DFT results

Crystal & Space group & Case & Method & Remark & Surface energy [J m⁻²] \\
\hline
(11-20)-oriented LiAgC2 surface & #187 & 9.4 Å film & LDA & doubtful: it includes the strain energy of another functional's geometry & 0.35 \\
(11-20)-oriented YScAsTe surface & #160 & 6.0 Å film & PBEsol & - & 1.17 \\
(100)-oriented Sn4PSe3 surface & #139 & 11.6 Å film & PBEsol & - & 0.26 \\
(001)-oriented TaPt surface & #51 & 14.9 Å film & rev-vdW-DF2 & doubtful: it includes the strain energy of another functional's geometry & 2.73 \\